Simulation summary

Si(100)-2×1 fully covered by F-Si-Si-F dimers, one impact of a neutral 35 eV Ar atom, normal incidence, aimed 0.1 Å from the highest atom (F), path passing 0.11 Å from F 1.5 Å above the top and 0.60 Å from Si at the top, slab at 0 K, at peak force on the projectile by r2SCAN+rVV10 on r2SCAN geometries (remark: not checked against measurements; one trajectory, not a mean) -> system potential energy measured from that of the unperturbed target and the free projectile 15.86 eV
β-Si3N4(0001), bare and reconstructed, one impact of a neutral 25 eV H atom, incident along the normal, aimed at a point 0.1 Å from the highest Si atom, on a line that passes 0.10 Å from Si 0.6 Å below the top and 1.66 Å from N at the top, slab at 0 K, at the moment of the greatest force on the projectile by r2SCAN+rVV10 on r2SCAN geometries (remark: not checked against measurements; the pseudopotentials make the closest collision's repulsion too low; one trajectory, not a mean) -> system potential energy measured from that of the unperturbed target and the free projectile 23.91 eV
single-layer WS2 nanosheet, one impact of a neutral 25 eV H atom, normal incidence, impact line 0.49 Å from a top S atom and 1.42 Å from a W atom 1.6 Å below the top, slab at 0 K, at peak force on the projectile by PBEsol on r2SCAN geometries (remark: not checked against measurements; the pseudopotentials make the closest collision's repulsion too low; one trajectory, not a mean) -> system potential energy measured from that of the unperturbed target and the free projectile 23.17 eV
free-standing single-layer hexagonal BN, one impact of a neutral 25 eV Ar atom, incident along the normal, on a line that passes 0.71 Å from B at the top and 0.73 Å from N at the top, slab at 0 K, at the moment of the greatest force on the projectile by PBEsol on r2SCAN geometries (remark: not checked against measurements; one trajectory, not a mean) -> system potential energy measured from that of the unperturbed target and the free projectile 11.07 eV
free sheet of graphene, one impact of a neutral 5 eV F atom, incident along the normal, aimed at a point 0.1 Å from the highest C atom, on a line that passes 0.10 Å from C at the top and 1.36 Å from C at the top, slab at 0 K, at the moment of the greatest force on the projectile by r2SCAN+rVV10 on r2SCAN geometries (remark: not checked against measurements; one trajectory, not a mean) -> system potential energy measured from that of the unperturbed target and the free projectile 3.03 eV
amorphous SiO2 with 1.4 free OH per nm², one impact of a neutral 25 eV Ne atom, incident along the normal, aimed at a point 0.1 Å from the highest Si atom, on a line that passes 1.28 Å from O at the top and 1.96 Å from H 0.1 Å above the top, slab at 0 K, at the moment of the greatest force on the projectile by r2SCAN+rVV10 on r2SCAN geometries (remark: not checked against measurements; one trajectory, not a mean; a learned potential made the glass) -> system potential energy measured from that of the unperturbed target and the free projectile 13.01 eV
single-layer WSe2 nanosheet, one impact of a neutral 25 eV H atom, incident along the normal, aimed at a point 0.1 Å from the highest W atom, on a line that passes 1.84 Å from Se at the top and 1.87 Å from Se at the top, slab at 0 K, at the moment of the greatest force on the projectile by PBEsol on r2SCAN geometries (remark: not checked against measurements; one trajectory, not a mean) -> system potential energy measured from that of the unperturbed target and the free projectile 24.63 eV
unpassivated a-Al2O3, one impact of a neutral 35 eV Ar atom, incident along the normal, aimed at a point 0.1 Å from the middle of the widest gap between the top atoms, trajectory axis 0.60 Å from O sitting 1.6 Å below the top and 1.78 Å from Al sitting 1.7 Å below the top, slab temperature 0 K, at maximum force on the projectile by r2SCAN (remark: not checked against measurements; one trajectory, not a mean; a learned potential made the glass) -> system potential energy measured from that of the unperturbed target and the free projectile 10.85 eV